Simulation summary

hexagonal Ce1 Tl1 Zn1(10-10) in #194, ZnTl termination above 2 Ce | r2SCAN meta-GGA | work function: 4.4 eV